Simulation summary

crystal	space group	system	functional	Cr–Si nearest-neighbour bond length for charge +1 [Å]	Cr–Si nearest-neighbour bond length for charge 0 [Å]	Cr–Si nearest-neighbour bond length for charge -2 [Å]
β-MoSi2	P6222	interstitial Cr	HSE	2.11	2.06	2.09